PBEsol run on face-centered cubic titanium finished: density = 4.765 g/cm³, mean distance to the nearest neighbour = 2.868 Å, lattice constant a = 4.056 Å, mean distance from the Ti site to its 12 nearest neighbours = 2.868 Å; vs expt.: Ti (P63/mmc): density 4.5 g/cm³ (298 K); Ti (fcc, Fm-3m): a = 4.116 Å (film, nanostructure, nanocrystalline, ECR plasma sputtered on NaCl, X-ray and electron diffraction)
PET-OMAD-S (machine-learned potential) run on C15 Be₂Ta, at 12 GPa (remark: without LO-TO splitting) finished: top optical phonon = 672 cm-1
PET-OMat-S (machine-learned potential) run on tetragonal hafnium titanium nitride HfTi₄N₅ in I4/m finished: volume = 10.1 Å³/atom
PBE run on tetragonal Au (gold) in I4/mmm finished: density of states within about 0.2 eV of the Fermi level = 0.290 states/eV per atom, mean Fermi velocity = 13.63 10⁵ m/s, elastic constant C11 = 124.5 GPa, elastic constant C12 = 129.9 GPa, elastic constant C13 = 129.1 GPa, elastic constant C33 = 191.9 GPa
PBEsol run on rhombohedral MnS (manganese sulfide) in R-3m, +1.6% biaxial strain in the (0001) plane, other dimensions held finished: mean distance to the nearest neighbour = 2.544 Å, shortest distance from Mn to its first shell of neighbours = 2.544 Å, longest distance from Mn to its first shell of neighbours = 2.544 Å
PBE run on α-lithium oxide, +1.2% biaxial strain in the (001) plane finished: static permittivity = 8.0; vs expt.: unstrained Li2O (Fm-3m): static permittivity 6 (at 7-15 GHz, before irradiation, microwave cavity perturbation)
SevenNet-0 (machine-learned potential) run on monoclinic palladium nickel germanide PdNi₃Ge₄ in Pm, +3% uniaxial strain along [010], other dimensions held finished: energy relative to the unstrained cell = 5.720 meV/atom, uniaxial stress, positive in tension = 4.197 GPa
PW91 run on orthorhombic tungsten molybdenum carbide WMoC₂ in Pmm2, +1.6% uniaxial strain along [010], other dimensions held finished: density of states within about 0.2 eV of the Fermi level = 0.192 states/eV per atom, mean Fermi velocity = 4.774 10⁵ m/s
r2SCAN run on Y2InN3 in P-3m1 finished: volume = 13.9 Å³/atom
PET-OMat-S (machine-learned potential) run on monoclinic Si₅Ge₂Sn₃ in Cm, +1% biaxial strain in the (001) plane finished: energy relative to the unstrained cell = 1.688 meV/atom, mean in-plane stress, positive in tension = 1.048 GPa
PBEsol run on Sr2AgAuP2 in P-6m2 (remark: doubtful) finished: density of states within about 0.2 eV of the Fermi level = 0.040 states/eV per atom
GFN1-xTB (tight binding) run on rhombohedral Ga₅P₂As₃ in R3m, -1.5% biaxial strain in the (0001) plane finished: energy relative to the unstrained cell = 4.489 meV/atom, mean in-plane stress, positive in tension = -2.116 GPa